First-principles data

Mn_Re in a sheet of F2 O1 Re1 (1 out of 8) was studied in HSE06 (remark: doubtful: the moment doesn't fit the electron count, so bands are partly filled on this k-mesh), where its calculated widest gap near the Fermi level equals 0.357 eV, its calculated gap between filled and empty levels equals 0.000 eV, its net spin moment of the cell equals 1 μB and its largest spin moment on one atom equals 3.341 μB.

Within PBEsol, Vac_S⁰ (site 3 of 3) in orthorhombic Ca2 S4 Sn1 (space group No. 40) (supercell of 28 atoms) is found to have a calculated widest gap near the Fermi level of 2.025 eV and a calculated gap between filled and empty levels of 2.025 eV. As measured, undoped Ca2 S4 Sn1 (orthorhombic) has a band gap of 2.32 eV.